Simulation summary

With CCSD(T)//ωB97X-D3(BJ), we obtain for the gas-phase dissociative electron attachment e⁻ + MoCl2(OMe) → MoCl(OMe) + Cl⁻ (remark: not checked against measurements) a thermochemical threshold energy at 0 K of 0.67 eV.
With B2GP-PLYP-D3(BJ)//ωB97X-D3(BJ), we obtain for the dissociative attachment process e + ZnI2 → I + ZnI⁻ in the gas phase (remark: not checked against measurements) a thermochemical threshold energy at 0 K of 0.88 eV.
With ωB97M-V//ωB97X-D3(BJ), we obtain for the gas-phase dissociative electron attachment e⁻ + ZrMeF3 → ZrF3⁻ + CH3 (remark: not checked against measurements) a thermochemical threshold energy at 0 K of 2.16 eV.
Calculations on HfCl(g) + e⁻ → Hf(g) + Cl⁻(g) with CCSD(T)//ωB97X-D3(BJ) (remark: not checked against measurements; an atom's spin-orbit lowering may be too small) yield a thermochemical threshold energy at 0 K of 1.59 eV.